Computed values

According to HSE06, interstitial C near the interface of Al2O3 on 4H-SiC(0001) (0.6 Å into the amorphous Al2O3 from interface 2, the C face, (000-1), of 4H-SiC against Al2O3, bonded to 1 C + 1 O at charge +2, bonded to 1 Al + 1 C + 1 O at charge -4) (remark: one site in one model) has a net magnetic moment (spin only) in charge state 0 of 0.00 μ_B, a minimum bond length at the C atom (C–O bond), charge state 0 of 1.268 Å and a partial charge of the carbon atom from intrinsic atomic orbitals, charge state 0 of 0.59 e.

According to HSE06 on r2SCAN geometries, an O atom (bonded to 1 In and 2 Ga at 1.81 to 2.10 Å) in a-InGaO (In:Ga = 1:1) (sample 6, generated by quenching, no defect introduced) (remark: such values missed their lab check; a learned potential made the glass) has a ¹⁷O C_Q of 5.36 MHz.

At the r2SCAN ΔSCF on r2SCAN+rVV10 geometries level, a Hf atom (in C6H17HfN2O; bonded to O and 2 N, and to 3 O of the surface) of the adsorbed product of the step O-Hf(NEtMe)3* + H2O → O-Hf(NEtMe)2(OH)* + HNEtMe (earlier: Hf(NEtMe)4 binds at O-H and loses NEtMe as HNEtMe) on a-HfO₂ functionalized with OH at 6.7 groups/nm² (0.84 nm⁻² coverage) (remark: not checked against measurements; one small patch, and a learned potential made the glass; the product may have lower forms; less sure for a transition metal in a compound) shows a chemical shift of the Hf 4f7/2 binding energy relative to hafnium bonded to 4 nitrogen atoms in gaseous tetrakis(ethylmethylamido)hafnium of -0.21 eV, a Hf 4f7/2 ΔBE (initial state) relative to Hf bonded to 4 N in gaseous tetrakis(ethylmethylamino)hafnium of 0.43 eV and a Hf 4f7/2 final-state shift ΔE_fs, referenced to Hf bonded to 4 N in the free Hf(NEtMe)4 molecule of -0.64 eV.

According to ωB97X-D3(BJ), the reactant complex of the gas-phase protolysis Co(EtCp)2 + HCOOH → Co(EtCp)(HCOO) + EtCpH (doublet; EtCpH: 1-ethylcyclopentadiene) has a relative entropy at 298 K and 1 bar (vs. separated reactants) of -145.2 J/(mol K), a Hirshfeld fragment charge (first reactant) of 0.05 e and an excess of spin-up over spin-down electrons on the first reactant's atoms of 0.99.

According to PBEsol on r2SCAN+rVV10 geometries, a free-standing (001) film of 10 cation layers cut from rutile (P42/mnm) TiO2 (2×2 cell, with 2 × (3 O replaced by 2 N) on each face per 84 Å² cell) (remark: not checked against measurements) has an E_surf (mean of both faces, relative to the crystal and free NH3 and H2O at 0 K) of 3.0 J/m², a substitution energy relative to the bare film per 3 O replaced with 2 N, with NH₃ as reactant and H₂O as product (negative if favourable) of 4.361 eV and a magnitude of the vacuum-level offset between the two faces of 0.40 eV.

According to LAK with a full core hole on r2SCAN geometries, an O atom (neighbours Ga at 1.96 Å (which has 5 O), Zn at 2.00 Å (4 O), In at 2.06 Å (4 O)) in amorphous In-Ga-Zn oxide (In:Ga:Zn = 1:1:2) (defect-free, quenched sample 8, 1 eV broadening, energy scale calibrated to ZnO's measured peak) (remark: not checked against measurements; a learned potential made the glass) has a peak absorption cross section at the oxygen K edge (1st peak out of 3) of 0.81 Mb, a maximum cross-section σ_max of O K-edge absorption peak 2 of 3 of 0.86 Mb and an O K-edge XANES peak cross-section (peak 3 of 3) of 0.44 Mb.

According to PBEsol on HSE06 geometries, the point defect Ir_Al in α-Al₂O₃ (charge -1, spin 1/2, about C1 symmetry, nucleus: Al with 6 O at 1.82 to 2.03 Å, 2.75 Å from the atom with the most spin) (remark: the isotropic part lacks core polarization) has a ²⁷Al isotropic hyperfine coupling constant of -2.75 MHz and a b(²⁷Al) = (A_∥ − A_iso)/2 of 0.84 MHz.

At the binary-encounter-Bethe (BEB) theory on G0W0 levels//ωB97X-D3(BJ) level, gaseous Al(NH2) (name: amidoaluminium) (remark: not checked against measurements) shows a k_ion (Maxwellian electrons, k_BT = 2 eV) of 6e-16 m³/s, a k_ion (Maxwellian electrons, k_BT = 3 eV) of 3.5e-15 m³/s, a k_ion (Maxwellian electrons, k_BT = 5 eV) of 1.6e-14 m³/s and a k_ion (Maxwellian electrons, k_BT = 10 eV) of 6.3e-14 m³/s.

At the transition-state theory with Eckart tunneling on ωB97M-V//ωB97X-D3(BJ) level, the gas-phase protolysis MoH2Cp2 + H2O2 → MoH(OOH)Cp2 + H2 (remark: this method missed its lab check on rates) shows a log₁₀[k_∞(100 °C)/(cm³ molec⁻¹ s⁻¹)] of -41.6, a log₁₀[k_∞(200 °C)/(cm³ molec⁻¹ s⁻¹)] of -35.7, a log₁₀[k_∞(300 °C)/(cm³ molec⁻¹ s⁻¹)] of -31.8 and a log₁₀[k_∞(400 °C)/(cm³ molec⁻¹ s⁻¹)] of -29.0.

According to r2SCAN on r2SCAN+rVV10 geometries, I41/amd TiO₂ (anatase) as a freestanding (101) slab 6 cation layers thick (2x1 cell, bare film, La-doped at 2 Ti sites with 1 O vacancy, cell area 39 Å², dopants in the 2nd cation layer) (remark: not checked against measurements) has a solution energy (taking up hexagonal La2O3 and giving off rutile TiO2) of 0.432 eV per La and a vacuum-level offset of the doped film minus that of the undoped film (dopant-side face relative to the opposite face) of -0.33 eV.

At the PBEsol on HSE06 geometries level, F on O's site next to Ga on Zr's site in monoclinic ZrO2 (space group P21/c) (charge +1, spin 1/2, on the O site with 3 Zr at a mean 2.09 Å, about C1 symmetry, nucleus: Ga with 5 O at 1.90 to 2.12 Å, part of the defect, 2.12 Å from the atom with the most spin) (remark: a lower, rearranged state exists; the isotropic part lacks core polarization) shows a Fermi contact term for ⁶⁹Ga of -60.6 MHz and a b(⁶⁹Ga) (axial hf term, A∥ = a + 2b) of -0.76 MHz.

At the HSE06 ΔSCF level, a Si atom (bonded to 3 O at 1.65 to 1.66 Å and 1 Si at 2.58 Å; 1.6 Å from the defect's centre; 5.2 Å into the amorphous SiO2 from the interface at the Si face (0001) of 4H-SiC) at an O vacancy (charge 0; 3.9 Å into the amorphous SiO2 from the interface at the Si face (0001) of 4H-SiC) in a stack of nitrided SiO2 on the polar faces of 4H-SiC (remark: atoms' shifts narrowly missed their lab check; one small model of the interface; the frozen core made Si's shifts 12% too large in test molecules) shows a Si 2p core-level shift relative to the same atom in the defect-free structure of -0.87 eV.

According to r²SCAN, Pca2₁ HfO₂ with Al on 3.12% and P on 3.12% of the cation sites (no applied stress, random alloy modelled by one Hf₃₀AlPO₆₄ SQS, single-domain, axis convention: 1 the longest axis, 3 parallel to P on the fluorite-referenced branch) (remark: not checked against measurements; a more distorted form of the stress-free polar phase is lower) has an elastic modulus C11 of 299 GPa, an elastic modulus C22 of 369 GPa, an elastic modulus C33 of 378 GPa, an elastic modulus C23 of 128 GPa, an elastic modulus C13 of 91 GPa and an elastic modulus C12 of 113 GPa.

At the r²SCAN level, the point defect Os_Mg in periclase (MgO) (M_tot = 3 μ_B at q = +3, M_tot = 2 μ_B at q = +2) shows a ΔQ (+3/+2) of 1.01 amu^½ Å and a ΔR_max between charge states +3 and +2 of 0.09 Å.

At the rev-vdW-DF2 level, dissociation of adsorbed CH₃NH into CH₃N* and H* on Al-terminated ZrAl₃(110) (D0₂₃ structure) shows a d_TS(N-H), breaking bond of 1.46 Å, an imaginary frequency of the transition state (magnitude, rigid slab) of 1245 cm⁻¹, a net charge on the adsorbate at the saddle point (Bader partitioning) of -1.45 e and a ZPE difference between transition state and initial state of -0.20 eV.

According to PBE0-D3(BJ)//ωB97X-D3(BJ) (ωB97X-V for some structures), the reactant complex of the gas-phase protolysis RuO(OH)F3 + H2O → RuO(OH)2F2 + HF (singlet) (remark: not checked against measurements) has a H − H(separated reactants) at 298 K of -33.9 kJ/mol.

At the HSE06-D3(BJ)//r2SCAN+rVV10 with a ωB97M-V cluster correction level, the reaction Si-H* + BMe3 → Si-BMe2* + CH4 (ligand exchange on a hydrogen-ended surface) on 2×1-reconstructed Si(100) surface with each dimer atom capped by a single hydrogen atom (cell area 1.18 nm²) (remark: not checked against measurements) shows a forward barrier from the adsorbed state of 1.19 eV, a ΔE_TS (vs. separated reactants) of 0.85 eV, a reverse activation barrier E_a,r with respect to the adsorbed products of 1.18 eV and an overall ΔE‡ including the desorption step (greatest rise from any state to any that follows it) of 1.19 eV.

At the HSE06 on r2SCAN+rVV10 geometries level, wurtzite Al₀.₆₇Sc₀.₃₃N co-doped with Zn (8.33% of cation sites) and Hf (8.33% of cation sites) (0 GPa, one Al₂₄Sc₁₆Hf₄Zn₄N₄₈ quasirandom supercell, lowest of the unconstrained ferroelectric switching paths found, 48 formula units) shows a calculated energy gap (at the transition state) of 2.4 eV.

According to r²SCAN, Sn at the Σ9 (114)[1-10] symmetric tilt grain boundary in fcc Ir (most stable site, one solute atom per 1.25 nm²) has a smallest Sn-Ir spacing around the Sn solute of 2.73 Å, an atoms-in-molecules (AIM) charge of the Sn solute atom of 1.09 e and a Voronoi volume of the Sn solute of 17.1 Å3.

According to HISS, W on Ge's site in rutile GeO2 (space group P42/mnm) (net spin 0 μB at charge +2 and 1 μB at charge +1) (remark: such values missed their lab check) has a vertical emission energy for radiative electron capture at charge state +2 of 2.12 eV, a vertical electron photoionization energy of the defect in charge state +1 of 4.05 eV, a vertical emission energy for radiative capture of a hole by the defect in charge state +1 of 0.99 eV and an E_opt (vertical), hole photoionization to the valence band from charge +2 of 2.92 eV.

According to harmonic transition-state theory on optB88-vdW//rev-vdW-DF2, the reaction NiCp(NO)* + H* → Ni(NO)* + CpH* on Ni(111) (remark: the same calculation in rev-vdW-DF2 missed its lab check on barriers; the path's real top is probably higher; only an estimate, as no saddle converged) has a log10 of the forward rate coefficient in s⁻¹ per surface site at 200 °C, for unit coverages of the reactants of -0.3, a log10 of the forward rate coefficient in s⁻¹ per surface site at 300 °C, for unit coverages of the reactants of 1.9 and a log10 of the forward rate coefficient in s⁻¹ per surface site at 400 °C, for unit coverages of the reactants of 3.4.

According to PBEsol on HSE06 geometries, B on C's site next to interstitial F in 4H-SiC (space group P63mc) (4H polytype, charge -1, spin 1/2, on the quasi-cubic site of C, about Cs symmetry, nucleus: Si with 3 C at 1.87 to 1.90 Å and 1 B at 1.91 Å, 1.91 Å from the atom with the most spin) (remark: this charge is never the stable one) has a spin density integrated over the atom's Voronoi cell of 0.043 electrons.

According to r2SCAN+rVV10, vacancy-compensated Sc-doped ZrO₂ in the antipolar Pbca structure, 12.5% Sc on cation sites, 3.12% V_O on O sites (lattice-matched to the polar phase's (001) plane under +2% biaxial strain, own minimum-energy orientation, cation disorder from a single Zr₂₈Sc₄O₆₂ SQS) has an average Bader charge of Sc of 2.13 e, an average Bader charge of Zr of 2.68 e and an average Bader charge of O of -1.35 e.

At the r2SCAN+rVV10 level, the band of the Si-O stretch of OH bonded to Si (2 modes per cell) at the reacting site after the step O-H* + Si(nPr)(OMe)3 → O-Si(nPr)(OMe)2* + MeOH on amorphous SiO2 with 4.1 OH per nm² (1.5 nm² cell) (remark: one small patch, and a learned potential made the glass; the product may have lower forms; less sure, as it couples to atoms that were held) shows a weight of the assigned motion in the band of 73 %.